Simulation summary

rhombohedral MnFe5Ni [R3m] by MS0 => density of states within about 0.4 eV of the Fermi level 0.888 states/eV per atom, spin polarisation near the Fermi level -55.57 %, largest spin moment on one atom 3.264 μB
rhombohedral V2Mn3CoSi2 [R3m], (11-20) face, 7.9 Å thin film by PET-OMat-S (machine-learned potential) => surface energy 2.48 J/m2